Simulation summary

CrRh2(10-10) surface (P-62m), 18.4 Å thick film
functional: r2SCAN
remark: doubtful
surface formation energy: 1.60 J/m²